LaF3 (0001) surface, reaction La* + 3 F* + 3 SiH4(g) → La vacancy + LaH3(g) + 3 SiH3F(g) at a top La atom (originally bonded to 9 F), in-plane supercell area: 1.33 nm2 / ωB97M-V//r2SCAN+rVV10 (remark: r2SCAN+rVV10 missed its lab check on which materials etch) / overall reaction energy per atom removed 10.55 eV
HfF4(100) with one added HfF4 unit, reaction Hf* + 4 F* + 3 HCl(g) → HfFCl3(g) + 3 HF(g) at the added Hf atom (originally bonded to 6 F), 1.52 nm² cell / ωB97M-V//r2SCAN+rVV10 (remark: r2SCAN+rVV10 missed its lab check on which materials etch) / overall reaction energy per atom removed 2.72 eV
bulk ScF3 (Pm-3m), etch reaction ScF3(s) + 2 Hacac(g) → ScF(acac)2(g) + 2 HF(g) / HSE06-D3(BJ)//r2SCAN+rVV10 (remark: only r2SCAN+rVV10 has a lab check's verdict) / overall reaction energy per atom removed 2.46 eV
fluorinated α-Al2O3(0001), with 15.3 F per nm², reaction Al* + 3 F* + 3 Zn(C2H5)2(g) → Al vacancy + Al(C2H5)3(g) + 3 ZnF(C2H5)(g) at a top Al atom (originally bonded to 3 O and 3 F), 1.37 nm² cell / rev-vdW-DF2//r2SCAN+rVV10 (remark: r2SCAN+rVV10 missed its lab check on which materials etch) / overall reaction energy per atom removed 6.20 eV
α-AlF3(11-20) slab, reaction Al* + 3 F* + 2 Al(CH3)3(g) → Al vacancy + 3 AlF(CH3)2(g) at a top Al atom (originally bonded to 5 F), in-plane supercell area: 1.39 nm2 / ωB97M-V//r2SCAN+rVV10 (remark: r2SCAN+rVV10 missed its lab check on which materials etch) / overall reaction energy per atom removed 3.50 eV
CoCl2 bulk (R-3m), etch reaction CoCl2(s) + 2 CO(g) → CoCl2(CO)2(g) / RPBE//r2SCAN+rVV10 (remark: only r2SCAN+rVV10 has a lab check's verdict; another spin state is close in energy) / overall reaction energy per atom removed -0.90 eV
β-phase ZrF4(100), reaction Zr* + 4 F* + SiCl4(g) → Zr vacancy + ZrF3Cl(g) + SiFCl3(g) at a top Zr atom (originally bonded to 6 F), in-plane supercell area: 1.54 nm2 / rev-vdW-DF2//r2SCAN+rVV10 (remark: r2SCAN+rVV10 missed its lab check on which materials etch) / overall reaction energy per atom removed 2.31 eV
NiCl2(10-14), reaction Ni* + 2 Cl* + 2 SMe2(g) → Ni vacancy + NiCl2(SMe2)2(g) at a top Ni atom (originally bonded to 5 Cl), 1.44 nm² cell / r2SCAN+rVV10 (remark: not checked against measurements; another spin state is close in energy) / overall reaction energy per atom removed 1.03 eV
amorphous HfF4 (a-HfF4), reaction Hf* + 4 F* + 4 Hhfac(g) → Hf vacancy + Hf(hfac)4(g) + 4 HF(g) at a top Hf atom (originally bonded to 6 F), in-plane supercell area: 1.39 nm2 / r2SCAN+rVV10 (remark: this method missed its lab check on which materials etch; one site of one small amorphous model) / overall reaction energy per atom removed 2.27 eV
fluorinated monoclinic HfO2(-111), with 18.3 F per nm², reaction Hf* + 4 F* + 3 Zn(C2H5)2(g) → Hf vacancy + HfF(C2H5)3(g) + 3 ZnF(C2H5)(g) at a top Hf atom (originally bonded to already come out onto the surface, 6.3 Å from its site, and has 6 F), in a rebuilt form of the surface, 1.31 nm² cell / RPBE//r2SCAN+rVV10 (remark: r2SCAN+rVV10 missed its lab check on which materials etch; the surface has many rebuilt forms, and lower ones may exist; the surface is metastable, as it has a lower form) / overall reaction energy per atom removed 4.67 eV
fluorinated β-Ga2O3 (010) surface with an F coverage of 11.6 nm⁻², reaction Ga* + 3 F* + 3 Sn(acac)2(g) → Ga vacancy + Ga(acac)3(g) + 3 SnF(acac)(g) at a top Ga atom (originally bonded to 3 F and 2 O), in-plane supercell area: 1.37 nm2 / r2SCAN+rVV10 (remark: this method missed its lab check on which materials etch; the surface is metastable, as it has a lower form) / overall reaction energy per atom removed 3.01 eV
fluorinated bixbyite In2O3(111), with 3.4 F per nm², reaction In* + 3 F* + 3 Hacac(g) → In vacancy + In(acac)3(g) + 3 HF(g) at a top In atom (originally bonded to 3 O and 3 F), 1.78 nm² cell / ωB97M-V//r2SCAN+rVV10 (remark: r2SCAN+rVV10 missed its lab check on which materials etch) / overall reaction energy per atom removed 4.87 eV
fluorinated monoclinic HfO2(-111) surface at a F coverage of 18.3 nm⁻², reaction Hf* + 4 F* + HCl(g) → Hf vacancy + HfF3Cl(g) + HF(g) at a top Hf atom (originally bonded to already come out onto the surface, 6.3 Å from its site, and has 6 F), rebuilt surface structure, A_cell = 1.31 nm² / RPBE//r2SCAN+rVV10 (remark: r2SCAN+rVV10 missed its lab check on which materials etch; the surface has many rebuilt forms, and lower ones may exist; the surface is metastable, as it has a lower form) / overall reaction energy per atom removed 1.25 eV
MgO bulk (Fm-3m), etch reaction MgO(s) + 2 HCl(g) + NH3(g) → MgCl2(NH3)(g) + H2O(g) / RPBE//r2SCAN+rVV10 (remark: only r2SCAN+rVV10 has a lab check's verdict) / overall reaction energy per atom removed -0.46 eV
amorphous AlOF, reaction Al* + 3 F* + 2 Zn(C2H5)2(g) → Al vacancy + AlF(C2H5)2(g) + 2 ZnF(C2H5)(g) at a top Al atom (originally bonded to 4 F and 2 O), in a rebuilt form of the surface, 1.39 nm² cell / ωB97M-V//r2SCAN+rVV10 (remark: r2SCAN+rVV10 missed its lab check on which materials etch; one site of one small amorphous model) / overall reaction energy per atom removed 6.75 eV
YF3 bulk (Pnma), etch reaction YF3(s) + 3 H2(g) → YH3(g) + 3 HF(g) / HSE06-D3(BJ)//r2SCAN+rVV10 (remark: only r2SCAN+rVV10 has a lab check's verdict) / overall reaction energy per atom removed 11.45 eV